Computed values

When tetragonal (P42/nmc) ZrO2 (clamped to the polar phase's (111) plane at +3% biaxial strain, in its own lowest orientation) is calculated with r2SCAN+rVV10 (remark: the tetragonal cell is distorted, and is tetragonal only on average; the atoms moved further after the cell was relaxed, which leaves some stress), the Q_Bader(Zr), mean is 2.69 e and the Q_Bader(O), mean is -1.35 e.